| crystal | symmetry | system | method | result | experimental value |
|---|---|---|---|---|---|
| KAsF4 | Pmn21 | - | GGA-PBEsol | volumetric mass density 3.618 g/cc; average nearest-neighbor distance ⟨d_NN⟩ 2.119 Å; unit-cell parameter a 3.674 Å; lattice parameter b 6.126 Å; length of lattice vector c 7.750 Å; average of the 9 shortest interatomic distances from the K site 2.749 Å | - |
| CaMg2Ag4 | I4/mmm | - | GGA-PBEsol | volumetric mass density 6.252 g/cc; average nearest-neighbor distance ⟨d_NN⟩ 2.805 Å; unit-cell parameter a 7.049 Å; length of lattice vector c 5.561 Å; average of the 20 shortest interatomic distances from the Ca site 3.481 Å | - |
| Co4PdPt | Cm | - | GGA-PBEsol | volumetric mass density 12.28 g/cc; average nearest-neighbor distance ⟨d_NN⟩ 2.497 Å; unit-cell parameter a 8.477 Å; lattice parameter b 2.607 Å; length of lattice vector c 7.213 Å; lattice angle β of the conventional cell 114.3 degrees | - |
| Y3Co4As4 | Immm | - | r2SCAN meta-GGA | volumetric mass density 7.246 g/cc; average nearest-neighbor distance ⟨d_NN⟩ 2.468 Å; unit-cell parameter a 3.864 Å; lattice parameter b 3.974 Å; length of lattice vector c 23.94 Å; average first-shell bond length around the Co site 2.326 Å | - |
| Nb3PbO6 | P6322 | - | r2SCAN meta-GGA | volumetric mass density 6.687 g/cc; average nearest-neighbor distance ⟨d_NN⟩ 2.143 Å; unit-cell parameter a 5.099 Å; length of lattice vector c 12.84 Å; average of the 6 shortest interatomic distances from the Pb site 2.576 Å | - |
| Au5Sn | P2/m | - | GGA-PBEsol | volumetric mass density 17.05 g/cc; average nearest-neighbor distance ⟨d_NN⟩ 2.880 Å; unit-cell parameter a 4.221 Å; lattice parameter b 4.186 Å; length of lattice vector c 6.405 Å; lattice angle β of the conventional cell 108.3 degrees | Au5Sn (ζ', R32): density 16300 kg/m³ |
| In3S4 | Fd-3m | -2% biaxial strain in the (001) plane | r2SCAN meta-GGA | volumetric mass density 4.703 g/cc; average nearest-neighbor distance ⟨d_NN⟩ 2.576 Å; shortest bond length from S to its first coordination sphere 2.546 Å; largest S–ligand distance in the first coordination shell 2.699 Å; out-of-plane strain ε_⊥ for the (001) orientation 2.969 % | - |
| LaPt2P | Cmmm | - | GGA-PBEsol | volumetric mass density 12.20 g/cc; average nearest-neighbor distance ⟨d_NN⟩ 2.552 Å; unit-cell parameter a 4.127 Å; lattice parameter b 18.25 Å; length of lattice vector c 4.047 Å; average first-shell bond length around the Pt site 2.445 Å | - |
| Na4Tl4As3P | P1 | - | r2SCAN meta-GGA | volumetric mass density 5.776 g/cc; average nearest-neighbor distance ⟨d_NN⟩ 2.803 Å; unit-cell parameter a 5.641 Å; lattice parameter b 8.324 Å; length of lattice vector c 8.639 Å; average of the 4 shortest interatomic distances from the Tl site 2.824 Å | - |
| Mg3Zn5S6Se2 | P3m1 | - | r2SCAN meta-GGA | volumetric mass density 3.631 g/cc; average nearest-neighbor distance ⟨d_NN⟩ 2.378 Å; unit-cell parameter a 3.920 Å; length of lattice vector c 25.77 Å; average of the 4 shortest interatomic distances from the Mg site 2.454 Å | - |
| MgHg5S6 | R32 | - | r2SCAN meta-GGA | volumetric mass density 6.644 g/cc; average nearest-neighbor distance ⟨d_NN⟩ 2.497 Å; unit-cell parameter a 7.446 Å; length of lattice vector c 19.05 Å; average first-shell bond length around the S site 2.562 Å | - |
| SrMgS2 | Pmmn | - | r2SCAN meta-GGA | volumetric mass density 3.134 g/cc; average nearest-neighbor distance ⟨d_NN⟩ 2.589 Å; unit-cell parameter a 4.019 Å; lattice parameter b 4.956 Å; length of lattice vector c 9.364 Å; average of the 7 shortest interatomic distances from the Sr site 3.143 Å | - |
| Ca5Ga4Sn | P4/mmm | - | r2SCAN meta-GGA | volumetric mass density 3.962 g/cc; average nearest-neighbor distance ⟨d_NN⟩ 3.160 Å; unit-cell parameter a 3.664 Å; length of lattice vector c 18.67 Å; average of the 14 shortest interatomic distances from the Ga site 3.377 Å | - |
| BaRh2Bi2 | I4/mmm | - | r2SCAN meta-GGA | volumetric mass density 9.526 g/cc; average nearest-neighbor distance ⟨d_NN⟩ 2.876 Å; unit-cell parameter a 4.450 Å; length of lattice vector c 13.40 Å; average of the 4 shortest interatomic distances from the Bi site 2.682 Å | - |
| IrCo2 | Fd-3m | - | GGA-PBEsol | volumetric mass density 14.60 g/cc; average nearest-neighbor distance ⟨d_NN⟩ 2.452 Å; unit-cell parameter a 6.558 Å; average of the 16 shortest interatomic distances from the Ir site 2.749 Å | - |
| NiO2 | I41/amd | - | r²SCAN+rVV10 | volumetric mass density 5.152 g/cc; average nearest-neighbor distance ⟨d_NN⟩ 1.828 Å; unit-cell parameter a 3.647 Å; length of lattice vector c 8.792 Å; minimum pair distance r_min around Ni sites 1.828 Å | - |